First-principles data

When S on O's site next to interstitial H in monoclinic HfO2 (space group P21/c) (charge -1, on the O site with 3 Hf at 2.04 to 2.14 Å) is calculated with r2SCAN meta-GGA, the Bader atomic charge at a single Hf site (distance to defect centre: 1.8 Å) is 2.46 e, the Bader atomic charge at a single Hf site (distance to defect centre: 2.0 Å) is 2.56 e, the Bader atomic charge at a single O site (distance to defect centre: 2.3 Å) is -1.34 e, the Bader atomic charge at a single O site (distance to defect centre: 2.6 Å) is -1.29 e, the Bader atomic charge at a single Hf site (distance to defect centre: 2.8 Å) is 2.54 e and the Bader atomic charge at a single O site (distance to defect centre: 2.9 Å) is -1.28 e.